First-principles data

When the reaction RuEt(CO)2* + H2 → RuH(CO)2* + C2H6 on TiN(111), with a full layer of O in the places of the next N, and H on one O in three, carrying the product of O-H* + RuCpEt(CO)2 → O-RuEt(CO)2* + CpH (slab cell with a surface area of 0.93 nm²) is calculated with r²SCAN+rVV10 (remark: the precursor's own reaction is doubtful), the length of the new Ru-H bond in the product is 1.67 Å.
We ran r²SCAN+rVV10 on the reaction Ru(PhEt)(Et-chd·H)* + H2 → RuH(PhEt)* + Et-chd·H2 on amorphous HfO2 (6.7 OH/nm²) after the reaction O-H* + Ru(PhEt)(Et-chd) → O-Ru(PhEt)(Et-chd·H)* (slab cell with a surface area of 1.19 nm²) (remark: one patch of a glass that a learned potential made; the precursor's own reaction is doubtful) and found that its length of the new Ru-H bond in the product is 1.54 Å.